Simulation summary

VMnCuO4 in Cmcm / DFT (HSE06) / band gap of the HSE06 run from which G0W0 starts: 2.59 eV
hexagonal CoO / DFT (HSE06) / band gap of the HSE06 run from which G0W0 starts: 2.21 eV
FeMg2O4 in Cmmm / DFT (HSE06) / band gap of the HSE06 run from which G0W0 starts: 3.08 eV
SnMnF6 in R-3, start: HSE06 / DFT (HSE06) / band gap of the HSE06 run from which G0W0 starts: 4.05 eV